DFT results

With Boltzmann transport at a constant relaxation time (r²SCAN's bands fitted to HSE06's, with spin-orbit coupling), we obtain for BiSb<sub>3</sub>Te<sub>6</sub> (R3m) (temperature: 900, bands: hse06, doping: 19) a Seebeck coefficient with 10¹⁹ holes per cm³ at 900 K from the bands alone of 83 μV/K, a conductivity mass with 10¹⁹ holes per cm³ at 900 K of 0.34 mₑ, a complexity factor with 10¹⁹ holes per cm³ at 900 K of 3.3, a peak power factor with holes at 900 K for 10 fs of 29.5 μW/(cm K²), a peak power factor with holes at 900 K for 10 fs along the best axis of 34.4 μW/(cm K²) and a ratio of the best axis's peak power factor with holes at 900 K to the worst axis's at that doping of 1.7. Calculations on InGa<sub>2</sub>Te<sub>3</sub> (C2/m) (temperature: 900, bands: hse06, doping: 19) with Boltzmann transport at a constant relaxation time (r²SCAN's bands fitted to HSE06's, with spin-orbit coupling) yield a Seebeck coefficient with 10¹⁹ holes per cm³ at 900 K from the bands alone of 442 μV/K, a conductivity mass with 10¹⁹ holes per cm³ at 900 K of 0.82 mₑ, a complexity factor with 10¹⁹ holes per cm³ at 900 K of 1.4, a peak power factor with holes at 900 K for 10 fs of 24.1 μW/(cm K²), a peak power factor with holes at 900 K for 10 fs along the best axis of 35.1 μW/(cm K²) and a ratio of the best axis's peak power factor with holes at 900 K to the worst axis's at that doping of 3.6. With Boltzmann transport at a constant relaxation time (r²SCAN's bands fitted to HSE06's, with spin-orbit coupling), we obtain for Cd5OS4 (I-4m2) (temperature: 900, bands: hse06, doping: 19) a Seebeck coefficient with 10¹⁹ holes per cm³ at 900 K from the bands alone of 538 μV/K, a conductivity mass with 10¹⁹ holes per cm³ at 900 K of 1.48 mₑ, a complexity factor with 10¹⁹ holes per cm³ at 900 K of 1.8, a peak power factor with holes at 900 K for 10 fs of 43.5 μW/(cm K²), a peak power factor with holes at 900 K for 10 fs along the best axis of 58.3 μW/(cm K²) and a ratio of the best axis's peak power factor with holes at 900 K to the worst axis's at that doping of 4.2. With Boltzmann transport at a constant relaxation time (r²SCAN's bands fitted to HSE06's, with spin-orbit coupling), we obtain for CdBe<sub>4</sub>Te<sub>5</sub> (I-4) (temperature: 900, bands: hse06, doping: 19) a Seebeck coefficient with 10¹⁹ holes per cm³ at 900 K from the bands alone of 408 μV/K, a conductivity mass with 10¹⁹ holes per cm³ at 900 K of 0.51 mₑ, a complexity factor with 10¹⁹ holes per cm³ at 900 K of 1.9, a peak power factor with holes at 900 K for 10 fs of 31.0 μW/(cm K²), a peak power factor with holes at 900 K for 10 fs along the best axis of 31.4 μW/(cm K²) and a ratio of the best axis's peak power factor with holes at 900 K to the worst axis's at that doping of 1.0. Calculations on chalcopyrite silver gallium ditelluride (temperature: 900, bands: hse06, doping: 19) with Boltzmann transport at a constant relaxation time (r²SCAN's bands fitted to HSE06's, with spin-orbit coupling) yield a Seebeck coefficient with 10¹⁹ holes per cm³ at 900 K from the bands alone of 399 μV/K, a conductivity mass with 10¹⁹ holes per cm³ at 900 K of 0.54 mₑ, a complexity factor with 10¹⁹ holes per cm³ at 900 K of 1.6, a peak power factor with holes at 900 K for 10 fs of 28.8 μW/(cm K²), a peak power factor with holes at 900 K for 10 fs along the best axis of 32.6 μW/(cm K²) and a ratio of the best axis's peak power factor with holes at 900 K to the worst axis's at that doping of 1.3. Calculations on monoclinic silver orthovanadate (temperature: 900, bands: hse06, doping: 19) with Boltzmann transport at a constant relaxation time (r²SCAN's bands fitted to HSE06's, with spin-orbit coupling) yield a Seebeck coefficient with 10¹⁹ holes per cm³ at 900 K from the bands alone of 541 μV/K, a conductivity mass with 10¹⁹ holes per cm³ at 900 K of 1.87 mₑ, a complexity factor with 10¹⁹ holes per cm³ at 900 K of 1.3, a peak power factor with holes at 900 K for 10 fs of 30.8 μW/(cm K²), a peak power factor with holes at 900 K for 10 fs along the best axis of 63.1 μW/(cm K²) and a ratio of the best axis's peak power factor with holes at 900 K to the worst axis's at that doping of 5.9. Calculations on MgBeSi<sub>2</sub>P<sub>4</sub> (I-4) (temperature: 900, bands: hse06, doping: 19) with Boltzmann transport at a constant relaxation time (r²SCAN's bands fitted to HSE06's, with spin-orbit coupling) yield a Seebeck coefficient with 10¹⁹ holes per cm³ at 900 K from the bands alone of 561 μV/K, a conductivity mass with 10¹⁹ holes per cm³ at 900 K of 0.83 mₑ, a complexity factor with 10¹⁹ holes per cm³ at 900 K of 5.6, a peak power factor with holes at 900 K for 10 fs of 101.0 μW/(cm K²), a peak power factor with holes at 900 K for 10 fs along the best axis of 106.8 μW/(cm K²) and a ratio of the best axis's peak power factor with holes at 900 K to the worst axis's at that doping of 1.1. With Boltzmann transport at a constant relaxation time (r²SCAN's bands fitted to HSE06's, with spin-orbit coupling), we obtain for Hg2WO4 (C2/c) (temperature: 900, bands: hse06, doping: 19) a Seebeck coefficient with 10¹⁹ holes per cm³ at 900 K from the bands alone of 507 μV/K, a conductivity mass with 10¹⁹ holes per cm³ at 900 K of 1.20 mₑ, a complexity factor with 10¹⁹ holes per cm³ at 900 K of 1.7, a peak power factor with holes at 900 K for 10 fs of 35.6 μW/(cm K²), a peak power factor with holes at 900 K for 10 fs along the best axis of 65.3 μW/(cm K²) and a ratio of the best axis's peak power factor with holes at 900 K to the worst axis's at that doping of 3.4. With Boltzmann transport at a constant relaxation time (r²SCAN's bands fitted to HSE06's, with spin-orbit coupling), we obtain for ilmenite-type CuVO<sub>3</sub> (R-3) (temperature: 900, bands: hse06, doping: 19) a Seebeck coefficient with 10¹⁹ holes per cm³ at 900 K from the bands alone of 693 μV/K, a conductivity mass with 10¹⁹ holes per cm³ at 900 K of 7.78 mₑ, a complexity factor with 10¹⁹ holes per cm³ at 900 K of 1.0, a peak power factor with holes at 900 K for 10 fs of 32.3 μW/(cm K²), a peak power factor with holes at 900 K for 10 fs along the best axis of 34.4 μW/(cm K²) and a ratio of the best axis's peak power factor with holes at 900 K to the worst axis's at that doping of 1.2. Calculations on antifluorite dimagnesium silicide (temperature: 900, bands: hse06, doping: 19) with Boltzmann transport at a constant relaxation time (r²SCAN's bands fitted to HSE06's, with spin-orbit coupling) yield a Seebeck coefficient with 10¹⁹ holes per cm³ at 900 K from the bands alone of 331 μV/K, a conductivity mass with 10¹⁹ holes per cm³ at 900 K of 0.41 mₑ, a complexity factor with 10¹⁹ holes per cm³ at 900 K of 7.5, a peak power factor with holes at 900 K for 10 fs of 99.1 μW/(cm K²), a peak power factor with holes at 900 K for 10 fs along the best axis of 99.1 μW/(cm K²) and a ratio of the best axis's peak power factor with holes at 900 K to the worst axis's at that doping of 1.0. With Boltzmann transport at a constant relaxation time (r²SCAN's bands fitted to HSE06's, with spin-orbit coupling), we obtain for ordered PbSe<sub>0.5</sub>S<sub>0.5</sub> (R-3m) (temperature: 900, bands: hse06, doping: 19) a Seebeck coefficient with 10¹⁹ holes per cm³ at 900 K from the bands alone of 211 μV/K, a conductivity mass with 10¹⁹ holes per cm³ at 900 K of 0.17 mₑ, a complexity factor with 10¹⁹ holes per cm³ at 900 K of 3.5, a peak power factor with holes at 900 K for 10 fs of 112.1 μW/(cm K²), a peak power factor with holes at 900 K for 10 fs along the best axis of 112.9 μW/(cm K²) and a ratio of the best axis's peak power factor with holes at 900 K to the worst axis's at that doping of 1.0. With Boltzmann transport at a constant relaxation time (r²SCAN's bands fitted to HSE06's, with spin-orbit coupling), we obtain for LaGaOSe<sub>2</sub> (Pca2<sub>1</sub>) (temperature: 900, bands: hse06, doping: 19) a Seebeck coefficient with 10¹⁹ holes per cm³ at 900 K from the bands alone of 429 μV/K, a conductivity mass with 10¹⁹ holes per cm³ at 900 K of 1.28 mₑ, a complexity factor with 10¹⁹ holes per cm³ at 900 K of 0.6, a peak power factor with holes at 900 K for 10 fs of 19.8 μW/(cm K²), a peak power factor with holes at 900 K for 10 fs along the best axis of 28.6 μW/(cm K²) and a ratio of the best axis's peak power factor with holes at 900 K to the worst axis's at that doping of 7.8. With Boltzmann transport at a constant relaxation time (r²SCAN's bands fitted to HSE06's, with spin-orbit coupling), we obtain for BaCu2GeS4 (P3121) (temperature: 900, bands: hse06, doping: 19) a Seebeck coefficient with 10¹⁹ holes per cm³ at 900 K from the bands alone of 485 μV/K, a conductivity mass with 10¹⁹ holes per cm³ at 900 K of 1.97 mₑ, a complexity factor with 10¹⁹ holes per cm³ at 900 K of 0.6, a peak power factor with holes at 900 K for 10 fs of 16.4 μW/(cm K²), a peak power factor with holes at 900 K for 10 fs along the best axis of 18.1 μW/(cm K²) and a ratio of the best axis's peak power factor with holes at 900 K to the worst axis's at that doping of 1.4.